Compound; Symmetry; Case; Theory; Remark; Result
TaSrO2Se; P4/mmm, #123; -; PET-OMat-S (machine-learned potential); -; "elastic constant C44 11.07 GPa; Poisson's ratio (Hill average) 0.334"
PbAl2; P-3m1, #164; -; EAM (force field); -; "elastic constant C44 13.29 GPa; Poisson's ratio (Hill average) 0.413; longitudinal speed of sound in a polycrystal 3.393 km/s; transverse speed of sound in a polycrystal 1.305 km/s; elastic Debye temperature 155.6 K"
ordered Ta0.6Nb0.4Ru; P4/mmm, #123; -; PET-MAD-S 1.6 (machine-learned potential); doubtful: it relaxed to a cell whose proportions differ from the given one's by over 8%; "elastic constant C44 65.20 GPa; Poisson's ratio (Hill average) 0.418; longitudinal speed of sound in a polycrystal 4.380 km/s; transverse speed of sound in a polycrystal 1.643 km/s; elastic Debye temperature 221.4 K"
Hg4CsAs3; P4/mmm, #123; -; PET-MAD-S 1.6 (machine-learned potential); doubtful: it relaxed to a cell whose proportions differ from the given one's by over 8%; "elastic constant C44 8.53 GPa; Poisson's ratio (Hill average) 0.325; longitudinal speed of sound in a polycrystal 2.095 km/s; transverse speed of sound in a polycrystal 1.067 km/s; elastic Debye temperature 116.0 K"
CrNbN2; P3m1, #156; -; PET-OMat-S (machine-learned potential); -; "elastic constant C44 31.86 GPa; Poisson's ratio (Hill average) 0.408; longitudinal speed of sound in a polycrystal 6.446 km/s; transverse speed of sound in a polycrystal 2.541 km/s; elastic Debye temperature 374.1 K"
ordered Hg0.5Cd0.5Se; P3m1, #156; lattice parameters set to HgZnSe2 values; PET-OMat-S (machine-learned potential); -; "elastic constant C44 8.98 GPa; Poisson's ratio (Hill average) 0.440; longitudinal speed of sound in a polycrystal 3.421 km/s; transverse speed of sound in a polycrystal 1.119 km/s; elastic Debye temperature 126.3 K"
OsTaLi2S6; R3, #146; -; MACE-MPA-0 (machine-learned potential); -; elastic constant C44 13.54 GPa
InS; P6_3/mmc, #194; -; MACE-MPA-0+D3(BJ) (machine-learned potential); -; "elastic constant C44 16.58 GPa; Poisson's ratio (Hill average) 0.243"
Co3Pd2; R-3m, #166; -; MACE-MPA-0 (machine-learned potential); -; elastic constant C44 81.64 GPa
Al2PAs; P-4m2; -; MACE-MPA-0 (machine-learned potential); -; "elastic constant C44 55.14 GPa; Poisson's ratio (Hill average) 0.306; Vickers hardness (empirical estimate) 6.174 GPa; longitudinal speed of sound in a polycrystal 6.954 km/s; transverse speed of sound in a polycrystal 3.677 km/s; elastic Debye temperature 437.1 K"
Bi5Sb3; R3m, #160; -; PBE; -; "elastic constant C44 14.07 GPa; Poisson's ratio (Hill average) 0.280; longitudinal speed of sound in a polycrystal 2.521 km/s; transverse speed of sound in a polycrystal 1.395 km/s; elastic Debye temperature 141.1 K"
InCo6BiN2; P4/mmm, #123; -; PET-OMat-S (machine-learned potential); -; elastic constant C44 59.78 GPa